Simulation summary

Crystal & Symmetry & Theory & Remark & Enthalpy of formation [eV atom⁻¹] \\
\hline
GdLi2Au3 & P4/mmm & DFT (PBEsol) & - & -0.6 \\
Mn6InGa3Al2 & Cm & MS0 & doubtful: it includes the strain energy of another functional's geometry & -0.2 \\